Simulation summary

[r2SCAN+rVV10] 2D NbOClBr of NbOI2 type with alternating Cl–Br bridge order and metal pairing across Cl, uniform polarization switching, lattice not relaxed along the path (remark: not checked against measurements): switching energy barrier = 18.31 meV per 8-atom cell
[r²SCAN] NbOI2-type monolayer NbOFCl oriented with F above and Cl below, uniform polarization switching, lattice not relaxed along the path (remark: not checked against measurements): switching energy barrier = 10.84 meV per 8-atom cell